First-principles data

At the HSE06 hybrid DFT level, a (001)-oriented surface of NbCoGe in Pnma, No. 62 (film thickness 14.2 Å) shows an electronic density of states near the Fermi level (within about 0.2 eV) of 0.365 states/eV per atom.